Computed values

Compound, Space group, System, Functional, Remark, Surface energy σ [J m⁻²]
Co2PtNiAl4 (110), "P4/mmm, #123", d_slab = 8.0 Å, GGA-PBEsol, -, 2.04
Ag2CuSn (100), "Pmn21, #31", d_slab = 9.2 Å, vdW-DF, doubtful: it includes the strain energy of another functional's geometry, 0.49